First-principles data

[PBE+D3] SnGe2 (C2/m), under biaxial strain of +3% in the (001) plane: calculated Eg = 0.00 eV